Calculated properties

Compound; Space group; Case; Theory; Theoretical direct gap E_g,dir [eV]; measured
alpha-PtO2; P-3m1; sheet, 4 layers; DFT (PBEsol); 1.940; -
1T-SnSe2; P-3m1; sheet, 4 layers; HSE06@PBE; 1.491; bulk SnSe2 (CdI2 type, P-3m1): smallest direct gap 1.97 eV (single crystal, 77 K, allowed direct transitions, optical absorption edge)